First-principles data

Calculations on intermetallic NiAg (Pmma) (ferromagnetic configuration) with DFT (PBEsol) yield a density of electronic states g(E) within roughly 0.4 eV on either side of the Fermi level of 1.518 states/eV per atom, a spin polarisation in the vicinity of the Fermi level of -29.92 % and a largest single-site spin moment (m_max) of 0.285 μB.
With SOGGA11, we obtain for FeB₂ (iron boride) (P6/mmm) (remark: doubtful: it relaxed to a cell whose proportions differ from the given one's by over 8%) a density of electronic states g(E) within roughly 0.4 eV on either side of the Fermi level of 0.809 states/eV per atom, a spin polarisation in the vicinity of the Fermi level of -16.57 %, a largest single-site spin moment (m_max) of 2.278 μB, a spin-orbit-induced magnetic anisotropy energy (positive for an easy axis) of 0.381 meV per atom, an E_MCA/V (easy axis positive) of 7.402 MJ/m³ and an orbital magnetic moment μL of the most magnetic species of 0.013 μB.
Calculations on intermetallic TaWCo₄ (P3̄m1) with PBEsol+SOC yield a density of electronic states g(E) within roughly 0.4 eV on either side of the Fermi level of 1.481 states/eV per atom.
With r2SCAN+rVV10, we obtain for Si₇C₆Ge (R3m) (at p = 3 GPa) (remark: doubtful: the average over energy may be far from the value at the Fermi level itself, and can even change the other way) a density of electronic states g(E) within roughly 0.4 eV on either side of the Fermi level of 0.108 states/eV per atom.